Calculated properties

| Compound | Symmetry | System | Theory | Remark | Isotropic part of the zinc-67 hyperfine coupling [MHz] | Axial component (A∥ − A_iso)/2 of the ⁶⁷Zn hyperfine tensor [MHz] |
|---|---|---|---|---|---|---|
| B4 ZnO | - | zinc–oxygen divacancy (V_Zn–V_O), charge +2, spin 1, about Cs symmetry, nucleus: Zn with 4 O at 1.90 to 2.00 Å, 4.69 Å from the atom with the most spin | r2SCAN on HSE06 geometries | the isotropic part lacks core polarization | -5.16 | 0.75 |
| InGaZnO4 | P2/m | O-Mg pair (O_i–Mg_Zn), Ga and Zn ordered in rows, charge +1, spin 1/2, about Cs symmetry, nucleus: Zn with 4 O at 1.98 to 2.00 Å, 3.08 Å from the atom with the most spin, mean of 2 alike | hybrid DFT (HSE06) | the isotropic part lacks core polarization | -0.58 | 0.10 |